{"compound": "titanite-type CaGe₂O₅", "space_group": "C2/c", "system": "Cu-on-Ca substitution, 1 in every 4 substituted", "method": "r²SCAN", "net spin moment of the cell [μB]": 0.999, "largest spin moment on one atom [μB]": 0.691}
{"compound": "Ca1 Fe1 Ir1 P2", "space_group": "I4̄m2", "system": "neutral P vacancy, 25-atom cell, μ_i = μ_i(pure element)", "method": "r²SCAN", "defect formation energy [eV]": 2.85}